| compound | system | method | remark | log₁₀ of the uptake-rate ratio of oxidized TiN to SiO2 at 150 °C | log₁₀ of the uptake-rate ratio of oxidized TiN to SiO2 at 250 °C | log₁₀ of the uptake-rate ratio of oxidized TiN to SiO2 at 350 °C |
|---|---|---|---|---|---|---|
| TiN(111) with a monolayer of O occupying the next N sites and an H:O ratio of 1:3 in that layer, versus amorphous SiO2 with 4.1 OH per nm² | initial uptake of tetrakis(dimethylamido)molybdenum with no inhibitor, gas-phase precursor at a pressure of 10 Pa | transition-state theory on rev-vdW-DF2//r2SCAN+rVV10 (no better than guessing on published processes) | this method missed its lab check on sticking probabilities; first steps on ideal surfaces, not a film's selectivity; one patch of a glass that a learned potential made; the slab has a lower form; this approach missed its lab check on selectivity; uptake on SiO2 may be too high; uptake on oxidised TiN is rough | -0.1 | -1.3 | -2.3 |